amorphous HfO2 with 6.7 OH per nm², surface O atom (bonded to H and Hf, and to Hf of the adsorbate; accepting an H bond from O, donating an H bond to O; 2.3 Å below the adsorbate-free surface's top heavy atom) beside the adsorbed product of the step O-H* + O-Hf(C5H5)(NMe2)2* → (O)2Hf(C5H5)(NMe2)* + HNMe2 (earlier: HfCp(NMe2)3 binds at O-H and loses NMe2 as HNMe2), coverage 0.84 per nm² | HSE06 ΔSCF on r2SCAN+rVV10 geometries (remark: its lab check passed, but had no case like this; one small patch, and a learned potential made the glass; the product may have lower forms) | O 1s BE (vs. E_vac of the adsorbate-free surface, one-point calibration to experiment): 535.99 eV | O 1s core-level shift with respect to the substrate line: 1.64 eV